Calculated properties

ZrNiZn3 (space group P-1), Zn-site Al (AlZn) (6-fold site), sublattice concentration 1/18 | r²SCAN+rVV10 (remark: doubtful: it includes the strain energy of another functional's geometry) | ΔE_sub: -0.4 eV
MgTiTa2O8 (space group C2), Bi substituting for Ti, 1 in 4 | HSE06 (remark: doubtful: it includes the strain energy of another functional's geometry) | ΔE_sub: 8.5 eV